Calculated properties

## low-cristobalite SiO2 (101) facet terminated by single silanols at 4.9/nm², Si atom (in C4H12NO3Si; bonded to 2 H and N, and to O of the surface) of the adsorbed product of the step O-SiH2(NEt2)* + O3 → O-SiH2(NEtCHMe-OOOH)* (earlier: SiH2(NEt2)2 binds at O-H and loses NEt2 as HNEt2), coverage = 0.61/nm2
r2SCAN on r2SCAN+rVV10 geometries results
remark: the product may have lower forms
Bader charge on Si in the ground state: 2.90 e
Q_Bader of Si (final state, incl. core-hole charge): 2.52 e
adsorbate Bader electron gain in the core-hole state (overstates charge transfer): 0.21

## ZrN in Fm-3m, V_Zr–He complex, He adjacent to 6 N
r2SCAN results
lowest of the three local vibrational mode energies of He (host atoms fixed): 55 meV
intermediate ħω of the three localized He modes in a rigid host lattice: 55 meV
highest vibrational mode energy ħω of He (host atoms fixed): 55 meV

## wurtzite BeO in P63mc, B on Be's site, charge +1
HSE06 (partly with r2SCAN force constants) + T-matrix results
remark: not checked against measurements; the defect's scattering is probably a little low; a charged defect's resonance can depend on the cell's size
lowest phonon scattering resonance frequency (sharp or broad) from phase-shift analysis: 17 THz

## α-Ga2O3 (R-3c) with Nb at 3.12% of the Ga positions and a dopant density of 1.3 × 10²¹ /cm³, periodic charge-neutral doping, pristine r2SCAN lattice constants, SOC not included
TASK on r2SCAN geometries results
remark: not checked against measurements
computed mean energy of the majority-spin Nb d level in the gap above the valence band edge: 4.48 eV
computed bottom edge of the Nb d level (majority spin) in the gap relative to the VBM: 4.47 eV
computed upper edge of the majority-spin Nb d in-gap level relative to the VBM: 4.49 eV
electron filling of the spin-majority Nb d-derived gap level: 100 %
Nb site-projected fraction of the majority-channel Nb d-like gap level: 80 %

## the gas-phase dissociation IrCp(NCMe)⁺ (rearranged) → Ir(NCMe)⁺ + Cp, NCMe: acetonitrile
ωB97M-V//ωB97X-D3(BJ) results
remark: not checked against measurements
fragmentation energy at 0 K: 4.59 eV

## sinoite (Si2N2O), C_N–C_N pair, ground-state structure at each charge state q
HSE06 results
remark: the supercell may bias an open shell's anisotropy; not checked against measurements
ΔEf (q = 0) at a hydrostatic volume change ΔV/V0 = -1.5%: 121 meV
ΔEf (q = 0) at a hydrostatic volume change ΔV/V0 = +1.5%: -136 meV
change in defect formation energy at -2% biaxial strain in the (001) plane for charge state 0: 126 meV
change in defect formation energy at +2% biaxial strain in the (001) plane for charge state 0: -246 meV
strain-induced shift in formation energy for charge state q = 0, uniaxial stress along [100], ε = -1%: 10 meV
strain-induced shift in formation energy for charge state q = 0, uniaxial stress along [100], ε = +1%: -18 meV

## amorphous InGaZnO_x (In/Ga/Zn molar ratio 1/2/1), O atom (bonded to 3 Ga and 1 Zn; to 3 Ga without the defect; 2.39 Å from the defect) at an O vacancy (charge +2; the missing O was bonded to 2 Ga and 2 Zn; nearest metals Ga at 2.1 Å, Zn at 2.2 Å, Zn at 2.5 Å, Ga at 2.6 Å and Ga at 3.4 Å)
r2SCAN results
remark: such values missed their lab check; a learned potential made the glass
C_Q(¹⁷O): -4.14 MHz
asymmetry ηQ of the quadrupole coupling tensor: 0.71

## GaN, P_N–Ga_i pair, spin-polarized, total moment 1 μB at charge state +2 and 0 μB at charge state +1
DD-r2SCAN results
remark: one charge is never the lowest (negative U); such values missed their lab check
vertical PL energy, conduction band electron captured by the defect at q = +2: 0.72 eV
vertical electron photoionization energy of the defect in charge state +1: 2.48 eV
vertical optical emission energy, defect to valence band, charge +1 before capture: 1.21 eV
vertical excitation energy from the VBM to the defect level, initial charge state +2: 2.98 eV

## Zr-doped layered hexagonal AlN with charge-compensating cation vacancies (Zr on 6.25%, vacancies on 2.08% of cation sites), layers held flat, lattice-matched in plane to wurtzite (0001), biaxially strained by +1%, one SQS supercell (Al44Zr3N48)
r2SCAN+rVV10 results
effective coordination number of Al: 3.8
average length of bonds to Al: 1.861 angstrom
effective coordination number of Zr: 4.4
average length of bonds to Zr: 2.040 angstrom
effective coordination number of N: 3.7
average length of bonds to N: 1.869 angstrom

## substitutional Pd on the Ru site in amorphous Ru50Ti50, averaged over sites
r2SCAN results
remark: this method missed its lab check; a learned potential made the glass; sites were chosen for an easy hop of the host's atom
difference in vacancy-mediated diffusion activation energy from Ru self-diffusion, taken as barrier difference less vacancy binding energy: -0.35 eV

## N_O point defect close to the interface of amorphous Al2O3 on amorphous InGaZn4O7, site in the amorphous InGaZn4O7 film, 1.0 Å off interface 1, bonds to 1 aluminum, 2 gallium and 1 zinc
HISS results
remark: one site in one model; includes a wider rearrangement of the stack; not converged with the cell's size; the same calculation in HSE06 missed its lab check
Hubbard U of the defect level, U_eff, with q = +3 as the middle charge state: 0.09 eV

## non-crystalline In-Ga oxide of metal composition In:Ga = 1:5, Ga atom (bonded to 4 O at 1.83 to 1.94 Å), quenched structure 5, no defects
HSE06 on r2SCAN geometries results
remark: such values missed their lab check; a learned potential made the glass
C_Q (e²qQ/h) of ⁷¹Ga: 20.1 MHz

## 3-atom manganese cluster supported on β-Si3N4(10-10) bearing 4.5 NH2 and 4.5 NH per square nanometre, energetically preferred 3D or upright adsorption geometry
r2SCAN+rVV10 results
remark: may include a change of the surface itself
min. d(Mn–Mn), intracluster: 2.46 angstrom
closest contact with a surface N atom: 2.19 angstrom
total Bader charge of the cluster: 0.26 e
cluster net spin magnetic moment from Hirshfeld analysis: 3.1 μ_B
metal–support adhesion energy of the whole cluster, with the free cluster held in its adsorbed shape (positive if bound): 2.19 eV

## non-crystalline In-Zn oxide of metal composition In:Zn = 1:2, Zn atom (bonded to 4 O; 3.30 Å from the defect) at an O vacancy holding one H (charge +1; as H on metal; the missing O was bonded to 3 In and 2 Zn; nearest metals Zn at 1.9 Å, In at 2.1 Å, In at 2.5 Å, In at 2.7 Å and Zn at 2.7 Å)
r2SCAN results
remark: not checked against measurements; a learned potential made the glass; without the cell's charged background, about 0.2 eV higher per unit of positive charge; with the core hole its sign may differ
initial-state zinc 1s core-electron binding energy minus its mean value in the film without defects: 0.17 eV
initial-state Zn 1s core-level shift (CLS) from the same atom's binding energy in the pristine structure: 0.11 eV

## the gas-phase protolysis SiF3OH + H2O → SiF2(OH)2 + HF
ωB97M-V//ωB97X-D3(BJ) results
quantum tunnelling correction factor at 100 °C from the Eckart model for the highest transition state: 1.4
quantum tunnelling correction factor at 200 °C from the Eckart model for the highest transition state: 1.2
quantum tunnelling correction factor at 300 °C from the Eckart model for the highest transition state: 1.2
quantum tunnelling correction factor at 400 °C from the Eckart model for the highest transition state: 1.1

## diamond (C), Mg_C–Sn_C pair, charge state +2, S = 1, approximately C_3v symmetry
r2SCAN on HSE06 geometries results
remark: probably depends on the cell's size
total spin-up minus spin-down population of the C atoms: 1.96 electrons
total spin-up minus spin-down population of the Mg atoms: 0.03 electrons
total spin-up minus spin-down population of the Sn atoms: 0.01 electrons